DFT results

Task: estimate the r²SCAN result for Fe₃Hf₅ (space group No. 123).
Answer: saturation magnetisation μ_0M_s 0.32 T and spin polarization of the density of states at the Fermi level -13 %

Q: What does r²SCAN give for RhY₂Sb (space group No. 38)?
A: The number of electrons in occupied 5p states per Sb atom is 3.8 and the occupied Sb 5p band center relative to the Fermi level is -2.97 eV.